{"formula": "Y2Pd4ZnSi3", "sg": "P-4m2", "xc": "r²SCAN", "real part of the dielectric constant at a wavelength of 633 nm": -5.1, "imaginary dielectric function ε2(633 nm)": 9.6}
{"formula": "rhombohedral BaPdSn2 intermetallic", "sg": "R-3m, no. 166", "xc": "r²SCAN", "real part of the dielectric constant at a wavelength of 633 nm": 1.3, "imaginary dielectric function ε2(633 nm)": 11}
{"formula": "hexagonal SrAuBi intermetallic", "sg": "P63/mmc, no. 194", "xc": "r2SCAN+rVV10", "real part of the dielectric constant at a wavelength of 633 nm": 15, "imaginary dielectric function ε2(633 nm)": 29}
{"formula": "LaPdIn", "sg": "P-62m", "xc": "r²SCAN", "real part of the dielectric constant at a wavelength of 633 nm": -0.21, "imaginary dielectric function ε2(633 nm)": 20}
{"formula": "orthorhombic Mg5Rh3 intermetallic", "sg": "Cmmm, no. 65", "xc": "r²SCAN", "real part of the dielectric constant at a wavelength of 633 nm": -8.9, "imaginary dielectric function ε2(633 nm)": 17}
{"formula": "Mn3GeC", "sg": "Pm-3m", "xc": "r²SCAN", "real part of the dielectric constant at a wavelength of 633 nm": 3.3, "imaginary dielectric function ε2(633 nm)": 19}
{"formula": "Ta2Pd9Al", "sg": "P4/mmm", "xc": "r²SCAN", "real part of the dielectric constant at a wavelength of 633 nm": 15, "imaginary dielectric function ε2(633 nm)": 39}
{"formula": "tetragonal LaHfRh intermetallic", "sg": "P4/nmm, no. 129", "xc": "r²SCAN", "real part of the dielectric constant at a wavelength of 633 nm": 0.99, "imaginary dielectric function ε2(633 nm)": 18}
{"formula": "tetragonal MgRuSi (magnesium ruthenium silicide)", "sg": "I4mm, no. 107", "xc": "r²SCAN", "real part of the dielectric constant at a wavelength of 633 nm": 12, "imaginary dielectric function ε2(633 nm)": 23}
{"formula": "TaMn2Al5", "sg": "I4/mmm", "xc": "r²SCAN", "real part of the dielectric constant at a wavelength of 633 nm": 3.0, "imaginary dielectric function ε2(633 nm)": 25}
{"formula": "monoclinic Mg6Ag5Ge (magnesium silver germanide)", "sg": "P2/m, no. 10", "xc": "r²SCAN", "real part of the dielectric constant at a wavelength of 633 nm": -23, "imaginary dielectric function ε2(633 nm)": 22}
{"formula": "orthorhombic Ba2SrAl2Ge2 (barium strontium aluminum germanide)", "sg": "Immm, no. 71", "xc": "r²SCAN", "real part of the dielectric constant at a wavelength of 633 nm": 8.7, "imaginary dielectric function ε2(633 nm)": 16}
{"formula": "trigonal Rb2Hg7 intermetallic", "sg": "P-3m1, no. 164", "xc": "r²SCAN", "real part of the dielectric constant at a wavelength of 633 nm": 4.1, "imaginary dielectric function ε2(633 nm)": 6.2}
{"formula": "tetragonal Au7ZnAl2 intermetallic", "sg": "I4/mmm, no. 139", "xc": "r²SCAN", "real part of the dielectric constant at a wavelength of 633 nm": -21, "imaginary dielectric function ε2(633 nm)": 8.6}
{"formula": "hexagonal Sc4SiC2Sb", "sg": "P-6m2, no. 187", "xc": "r²SCAN", "real part of the dielectric constant at a wavelength of 633 nm": -1.4, "imaginary dielectric function ε2(633 nm)": 16}
{"formula": "trigonal La3Ni2Rh2As4 (lanthanum nickel rhodium arsenide)", "sg": "P-3m1, no. 164", "xc": "r²SCAN", "real part of the dielectric constant at a wavelength of 633 nm": 2.9, "imaginary dielectric function ε2(633 nm)": 14}